First-principles data

Ga1 Mg2 (0001) [P63/mmc], thickness t = 14.4 Å / MS2 / surface energy 0.6 J/m2
Ge1 I3 In1 (110) [Cmcm], thickness t = 12.4 Å / DFT (PBEsol) / calculated band gap 1.7 eV
La4 S5 Se1 Te2 [P1] / PET-OMAD-S (machine-learned potential) / bulk modulus 49 GPa
CrB-type ZrAl, Na_{Zr} center, site fraction 1/12 / HSE06 hybrid DFT / substitution energy 2.7 eV
Ni2As [Fm-3m], (111) surface, 6.2 Å film / r2SCAN+rVV10 / density of states within about 0.2 eV of the Fermi level 0.685 states/eV per atom
Al2 As2 Sr1 (11-20) [P63/mmc], thickness t = 4.0 Å / DFT (PBEsol) / surface energy 0.7 J/m2
As6 Be4 N1 Sb1 Si4 [P1] / HSE06 hybrid DFT / energy of mixing from Be2Si2NAs3 and Be2Si2SbAs3 in the C2 structure 76.29 meV/atom
full-Heusler LiRhGa2 / PBEsol+DMFT / largest lasting moment of a d shell in the paramagnet 0.053 μB / largest instantaneous moment of a d shell 1.132 μB
LaAg2Zn [R-3m], (11-20) surface, 11.4 Å film / HSEsol+SOC / density of states within about 0.2 eV of the Fermi level 0.667 states/eV per atom
Ag2 Au6 Ge1 (010) [Cmmm], thickness t = 14.1 Å / r2SCAN+SOC / work function 4.9 eV
LaFe2AsN [Cmcm] / DFT (PBEsol) / density of states within about 0.4 eV of the Fermi level 0.713 states/eV per atom / shear modulus (Hill average) 89.90 GPa / Young's modulus (Hill average) 229.4 GPa / Poisson's ratio (Hill average) 0.276 / longitudinal speed of sound in a polycrystal 5.992 km/s / transverse speed of sound in a polycrystal 3.335 km/s
Hf1 O8 Si3 [Immm] / r2SCAN+rVV10 (remark: doubtful: it includes the strain energy of another functional's geometry) / formation energy -3.1 eV/atom
P1 Rh1 S1 [P213] / BEEF-vdW / formation energy -0.7 eV/atom
LaFe3Ge2 [P63/mmc], As substituting for Ge, 1 in 12 / r2SCAN meta-GGA / density of states within about 0.4 eV of the Fermi level 0.619 states/eV per atom / spin polarisation near the Fermi level -26.82 % / net spin moment of the cell 42.38 μB / largest spin moment on one atom 2.855 μB
Fe1 K1 Mo2 O8 (10-10) [P-3m1], thickness t = 4.9 Å / LDA+U / net magnetic moment 0.4 μB/atom
Al1 In6 Mg5 [Immm] / PET-OMAD-S (machine-learned potential) (remark: without LO-TO splitting) / highest zone-center phonon frequency 201 cm-1
Au4 S3 Tl2 [Pmmn], neutral H_{i} center, relative to the pure elements, supercell of 36 atoms / DFT-LDA (remark: doubtful: it includes the strain energy of another functional's geometry) / formation energy 0.9 eV
In7GaAs8 [I-4m2], Te substituting for As (next to 4 In), 1 in 16 / HSE06 hybrid DFT (remark: doubtful: it includes the strain energy of another functional's geometry) / substitution energy 0.7 eV
Al1 Fe1 Ru1 Ti1 (110) [F-43m], thickness t = 4.2 Å / BEEF-vdW (remark: doubtful) / work function 4.6 eV
As2 Cu1 Zr6, (10-10)-cut slab, ≈13-Å-thick layer with the outermost Zr substituted by Ti, indices in the ordered crystal's lattice basis / HSE06 hybrid DFT / calculated band gap 0.0 eV
molybdenum diphosphide (100) [Cmc21], thickness t = 9.4 Å / r2SCAN meta-GGA / surface energy 2.4 J/m2
Y3C [Immm], (010) surface, 7.4 Å film / DFT (PBEsol) / density of states within about 0.2 eV of the Fermi level 1.044 states/eV per atom
Ba1 Pd1 Sr3 (100) [I4mm], thickness t = 6.0 Å / BLYP / density of states within about 0.2 eV of the Fermi level 0.516 states/eV per atom
Be1 Na1 P1 (100) [P4/nmm], thickness t = 5.6 Å / r2SCAN meta-GGA / ionization energy 3.9 eV